First-principles data

| crystal | space group | system | functional | remark | result |
|---|---|---|---|---|---|
| clean (100) surface of TiN | - | reaction [C2H6N]* + Mo(C6H6)2 → [C2H6N]Mo(C6H6)* + C6H6 at a full inhibitor layer of bis(dimethylamino)dimethylsilane (bound by SiMe2(NMe2)2 → SiC4H12N* + C2H6N*; 1.1 per nm²), 1.78 nm² periodic slab, gas held at 10 Pa | transition-state theory on rev-vdW-DF2//r2SCAN+rVV10 | not checked against measurements; a structure isn't fully relaxed; from a constrained structure, not a true saddle; its electronic state is in doubt; other bonds change too; the true top may be higher; with estimated vibrations | log10 of the net rate per site in s⁻¹, ignoring competing reactions (150 °C) -17.8; log10 of the net rate per site in s⁻¹, ignoring competing reactions (250 °C) -14.3; log10 of the net rate per site in s⁻¹, ignoring competing reactions (350 °C) -12.0 |
| freestanding (011)-oriented ZrO2 thin film 8 cation layers thick, cut from the ferroelectric orthorhombic Pca2_1 phase | - | polar axis: c, adsorbed H2O: 3 per face, cell area: 38 Å² | r2SCAN+rVV10 | not checked against measurements | mean bond length of H2O bound to 1 cation (at the polarization's negative face) 2.35 Å; mean Bader charge of H2O bound to 1 cation (at the polarization's negative face) 0.01 e |
| 4-atom In nucleus on a Mo(110) substrate | - | lowest total energy among the structures sampled, no cluster-surface reaction | RPBE | the same calculation in r2SCAN+rVV10 missed its lab check; a larger cell may hold a lower, longer shape | binding energy per atom against isolated adatoms (positive if bound) 0.13 eV; energy to detach one atom as an isolated adatom 0.22 eV; binding energy per atom against free atoms (positive if bound) 2.70 eV; energy to split into adsorbed clusters of 2 and 2 atoms 0.21 eV |
| rock-salt-structured MgO with Mg-site Be substitution (4 in 16 f.u.) | - | one quasi-random supercell, (001)-oriented film, +1% epitaxial strain, P1 symmetry | LDA | not checked against measurements | strain energy relative to the stress-free cell 2.8 meV per formula unit; mean in-plane stress (positive if tensile) 2.6 GPa |
| hydroxyl-covered monoclinic HfO2(-111) with OH densities of 2.3 nm⁻² (terminal) and 2.3 nm⁻² (bridging) | - | O atom (bonded to C, and to Hf of the surface; one of 2 alike) of intact adsorbed CO2, adsorbate coverage of 0.76 per nm² | r2SCAN on r2SCAN+rVV10 geometries | at best metastable, as a reacted form is lower | Bader charge of O (ground state) -1.24 e; Bader charge of O (with the core hole, counting its charge) -0.70 e; adsorbate's gain of Bader electrons with the core hole (which overstates the charge transfer) 0.34; range of the initial-state O 1s shifts over the like atoms (highest less lowest) 0.09 eV |
| CH on Se's site in free-standing monolayer 2H-MoSe2 | - | - | r2SCAN+rVV10 | a carrier spreads over the cell; such values missed their lab check | transition level above valence band (0/-1) 0.41 eV; transition level below conduction band (0/-1) 1.16 eV; transition level relative to the vacuum level (0/-1) -5.17 eV |
| ligand dissociation step Nb(cyclo[CCHCHCHCH])(CO)4(ad) → cyclo[CCHCHCHCH](ad) + Nb(CO)4(ad) on the Si-terminated (10-12) facet of NbSi2 | - | - | optB88-vdW//rev-vdW-DF2 | the same calculation in rev-vdW-DF2 missed its lab check; the surface itself rearranges | activation barrier from the adsorbed reactant 1.10 eV |
| clean Cu(111) surface | - | reaction NMe3 → C3H8N* + H* (by C-H scission; NMe3 = trimethylamine), 0.88 nm² periodic slab model | optB88-vdW//r2SCAN+rVV10 | not checked against measurements | reaction energy (from the separated reactants to the adsorbed products, with the surface annealed) 0.09 eV |
| N_O in a-InGaZnO4 (cooling rate 270 K/ps) | - | O site originally coordinated by three Zn at 1.89, 1.95 and 2.10 Å and one In at 2.17 Å | HSE06 (relaxed in HSE06) | a learned potential made the glass; not checked against measurements, and a related check on crystals missed; one site in one model | reaction energy of filling the O vacancy (negative if favourable) (from ½N2, charge 0 when empty and -1 when filled, Fermi level at the conduction band minimum) 0.08 eV; reaction energy of filling the O vacancy (negative if favourable) (from ½N2, charge +2 when empty and -1 when filled, Fermi level at the conduction band minimum) -0.63 eV |
| non-crystalline In–Ga–Zn oxide with [In]:[Ga]:[Zn] = 2:1:2 | - | In atom (bonded to 5 O; 3.74 Å from the defect) at an O vacancy (charge +2; the missing O was bonded to 1 In, 1 Ga and 1 Zn; nearest metals Zn at 2.3 Å, Ga at 2.7 Å, In at 3.0 Å, In at 3.1 Å and Ga at 3.4 Å) | r²SCAN | not checked against measurements; a learned potential made the glass; without the cell's charged background, about 0.2 eV higher per unit of positive charge; with the core hole its sign may differ | initial-state In 1s binding-energy shift (relative to its element's mean in the defect-free film) -0.58 eV; initial-state In 1s binding-energy shift (relative to the same atom without the defect) -0.05 eV |
| amorphous indium-gallium oxide (2:1 In:Ga) | - | O vacancy (charge +1; the missing O was bonded to 2 In and 2 Ga; nearest metals Ga at 1.8 Å, In at 2.5 Å, Ga at 2.6 Å, In at 2.8 Å and Ga at 3.4 Å) | HSE06 on r2SCAN geometries | not checked against measurements; a learned potential made the glass; it may ionize in a larger cell; this form is never the stable one in HSE06 | standard deviation of the whole ESR pattern from In, Ga and H hyperfine splittings 108.1 mT; standard deviation of the whole ESR pattern from In, Ga and H hyperfine splittings (without the nucleus that adds most) 28.7 mT; participation ratio of the spin (as a share of a cell of about 180 atoms) 0.025 |
| the gas-phase dissociative electron attachment e⁻ + RhH2Cl → RhH2 + Cl⁻ | - | - | CCSD(T)//ωB97X-D3(BJ) | not checked against measurements; a species has a lower, rearranged form | thermochemical threshold energy at 0 K -0.37 eV |
| reaction Rh(MeCp)(chd)* + O* → Rh(cyclo[CH2CHCHCHCHCH])(MeCp)* + OH* on Rh(111) | - | chd: 1,3-cyclohexadiene | optB88-vdW//rev-vdW-DF2 | the same calculation in rev-vdW-DF2 missed its lab check | activation barrier from the separately adsorbed reactants 1.18 eV |
| Cu2O(100) with a bridging OH density of 5.6 nm⁻², as a model of the native oxide on Cu | - | HfCl4 adsorbed on a full inhibitor layer of butanethiol (bound by BuSH + OH* → C4H9S* + H2O; 5.6 per nm²), 1.43 nm² periodic slab model | transition-state theory on optB88-vdW//r2SCAN+rVV10 | not checked against measurements; with estimated vibrations | log10 of the rate constant of molecular desorption in s⁻¹ (150 °C) 12.6 |
| substitutional Li on the Al site at the 180° domain wall lying in the (10-10) plane of wurtzite AlN | - | inversion domain boundary of zigzag IDB* type, charge state -2, wall area per defect 93 Å², wall advancing as a flat plane | PBEsol on r2SCAN+rVV10 geometries | not checked against measurements | barrier for the same area of wall without the defect 2.868 eV |
| amorphous Al2O3 with 7.2 OH per nm² | - | reaction O-H* + AlMe2(OiPr) → O-AlMe(OiPr)* + CH4 (AlMe2(OiPr) = isopropoxodimethylaluminium) at a full inhibitor layer of acetic acid (bound by AcOH + OH* → C2H3O2* + H2O; 5.4 per nm²), less one molecule per cell,, 1.11 nm² cell, gas at 10 Pa | transition-state theory on r2SCAN+rVV10 | not checked against measurements; one patch of a glass that a learned potential made; the reference layer relaxed to a lower form; the slab has a lower form; with estimated vibrations | Arrhenius activation energy of the reaction from the adsorbed state (250 °C) 1.58 eV; log10 of the prefactor of the reaction from the adsorbed state in s⁻¹ (250 °C) 13.6; log10 of the rate constant of the reaction from the adsorbed state in s⁻¹ (250 °C) -1.7; log10 of the reverse rate constant in s⁻¹ (250 °C) 7.2; log10 of the reaction probability per collision (250 °C) -7.3 |
| orthorhombic NiSi | Pnma, No. 62 | r2SCAN-relaxed structure, b < a < c | LAK | - | mean Fermi velocity 7.47 ×10⁵ m/s |
| Co-doped polar orthorhombic HfO2 (Pca2₁) with Co on 3.12% of cation sites and charge-compensating vacancies on 1.56% of O sites | - | fully relaxed (zero stress), one Hf31CoO63 SQS realization, single ferroelectric domain, Voigt axes 1 ∥ long lattice vector and 3 ∥ P counted from fluorite | HSE06 | not checked against measurements | piezoelectric constant e33 -1.19 C/m²; piezoelectric constant e31 -1.77 C/m²; piezoelectric constant e32 -1.42 C/m²; piezoelectric constant e15 -0.30 C/m²; piezoelectric constant e24 0.50 C/m² |
| low-cristobalite SiO2(101) with 4.9 single silanol groups per square nanometre | - | reaction O-SiCl3* + H → O-SiCl2* + HCl (ligand's removal by a hydrogen atom; following O-H* + SiCl4 → O-SiCl3* + HCl; the grafted Si is bonded to one O of the surface), 1.63 nm² simulation cell | transition-state theory on r2SCAN+rVV10 | not checked against measurements | log10 of the rate of crossing the barrier in s⁻¹ (from the gas at 1 Torr, per free site, 100 °C) -1.5; log10 of the rate of crossing the barrier in s⁻¹ (from the gas at 1 Torr, per free site, 200 °C) 0.0; log10 of the rate of crossing the barrier in s⁻¹ (from the gas at 1 Torr, per free site, 300 °C) 1.0; log10 of the rate of crossing the barrier in s⁻¹ (from the gas at 1 Torr, per free site, 400 °C) 1.6 |
| isolated neutral Zn–W diatomic system | - | in the lowest electronic state located | scalar-relativistic r2SCAN | - | energy of the next electron configuration found above the lowest (0.35 Å apart) 0.25 eV; energy of the next electron configuration found above the lowest (0.5 Å apart) 0.82 eV; energy of the next electron configuration found above the lowest (0.6 Å apart) 0.16 eV; energy of the next electron configuration found above the lowest (0.8 Å apart) 0.50 eV; energy of the next electron configuration found above the lowest (0.9 Å apart) 0.06 eV; energy of the next electron configuration found above the lowest (1 Å apart) 0.08 eV |
| isolated neutral Cd–Hf diatomic system | - | lowest state found, E(AB) − E(A) − E(B) | scalar-relativistic r2SCAN | not checked against measurements | interaction energy (0.9 Å apart) 405.1 eV; interaction energy (1 Å apart) 251.0 eV |
| gas-phase dissociative ionization e⁻ + Ru(CO)4(CNMe) → Ru(CO)4 + CNMe⁺ + 2 e⁻ | - | CNMe: methyl isocyanide | r2SCAN-D4//ωB97X-D3(BJ) | not checked against measurements | thermochemical threshold energy at 0 K 12.81 eV |
| CH2CHCHCH2O + O → CH2CHCHCHO + OH reaction with all species adsorbed on Ru(0001) | - | - | RPBE//rev-vdW-DF2 | not checked against measurements | reaction energy (each species adsorbed separately) 0.27 eV |
| (Ca, Si)-codoped w-AlN with Ca on 16.7% and Si on 16.7% of cation sites | - | fully relaxed, single Al32Ca8Si8N48 SQS, single domain | PBEsol | the same calculation in r2SCAN+rVV10 missed its lab check | piezoelectric constant d31 -3.0 pm/V; piezoelectric constant d15 -4.5 pm/V |
| Cl loss from adsorbed AlCl3 to give AlCl2* and Cl* on Al/Ni-terminated NiAl(110) with 12.8 atoms/nm² of predeposited Al | - | periodic surface cell of 0.94 square nanometres | rev-vdW-DF2 | this method missed its lab check on clean surfaces' barriers; the barrier may be too high, as the path starts above the reactants' lowest state; the surface itself rearranges | activation barrier from the adsorbed reactant 0.51 eV; energy of the transition state relative to the gas-phase reactant -1.14 eV; energy of the transition state less that on the clean surface, both relative to the gas 0.20 eV |
| gas-phase DEA channel SiCl(OH) + e⁻ → SiCl + OH⁻ | - | - | r2SCAN-D4//ωB97X-D3(BJ) | not checked against measurements | thermochemical threshold energy at 0 K 3.54 eV |
| one Cr atom on a substrate-free 1T-HfS2 single layer with an isolated S vacancy in the upper atomic plane of S | - | - | rev-vdW-DF2 on r2SCAN+rVV10 geometries | the same calculation in r2SCAN+rVV10 missed its lab check | binding energy (at its deepest site, against the free atom, positive if bound) 2.45 eV; energy relative to the free atom (at the transition state for passing through) -0.59 eV; energy relative to an adatom on the pristine sheet (at its deepest site) 0.20 eV; energy relative to an adatom on the pristine sheet (at the transition state for passing through) 2.07 eV |
| gas-phase dissociation AlMe2(Me-amd) → AlMe(Me-amd) + CH3 | - | Me-amd: N,N'-dimethylacetamidinato | B2GP-PLYP-D3(BJ)//ωB97X-D3(BJ) | not checked against measurements | bond dissociation energy at 0 K 3.59 eV |
| exit-channel complex of the gas-phase WF6 + HOSiH2OSiH2OH → W(OSiH2OSiH2OH)F5 + HF reaction | - | singlet; second reactant: a molecular model of a pair of neighbouring silanols; surface modeled: silica | ωB97M-V//ωB97X-D3(BJ) | not checked against measurements | enthalpy at 298 K relative to the separated reactants -51.4 kJ/mol |
| transition state of the gas-phase ligand exchange Ni(CH2CHCH2)Cp + AlCl3 → Ni(CH2CHCH2)Cl + AlCpCl2 | - | 2-step reaction in the singlet state, step 1 | ωB97X-D3(BJ) | - | Al-C distance (bond that the reaction forms) 2.08 Å; Al-C Mayer bond order (bond that the reaction forms) 0.73 |
| the gas-phase dissociative ionization e⁻ + AlH3(AsH3) → AlH3⁺ + AsH3 + 2 e⁻ | - | - | PBE0-D3(BJ)//ωB97X-D3(BJ) | not checked against measurements | thermochemical threshold energy at 0 K 10.75 eV |
| amorphous In-Zn oxide (In:Zn = 1:1) | - | interstitial H (charge 0; as H on metal; nearest metals Zn at 1.8 Å, Zn at 1.8 Å, In at 3.6 Å, In at 3.6 Å and Zn at 3.6 Å) | r²SCAN | not checked against measurements; a learned potential made the glass; this form is never the stable one in HSE06 | standard deviation of the whole ESR pattern from In, Ga and H hyperfine splittings 15.0 mT; standard deviation of the whole ESR pattern from In, Ga and H hyperfine splittings (without the nucleus that adds most) 3.7 mT; participation ratio of the spin (as a share of a cell of about 160 atoms) 0.044 |